AgPtSe4 in #74 | r²SCAN+rVV10 | EFG tensor eigenvalue V_zz for Ag -19.5 ×10²¹ V/m² | (V_xx − V_yy)/V_zz at the Ag site 0.36
Li13Sn5 in P-3m1 | r²SCAN | DOS at E_F 0.17 per eV per atom
Fe3Pt in #47 | r²SCAN | first-neighbor distance r(Fe–Fe) 2.52 Å | shortest Fe–Pt bond length 2.62 Å
YPd4In2Al in #166 | r²SCAN | In 5p electron count per atom (filled states) 2.2 | band center ε_5p − E_F of occupied In states -3.23 eV | Al 3p electron count per atom (filled states) 2.0 | band center ε_3p − E_F of occupied Al states -4.06 eV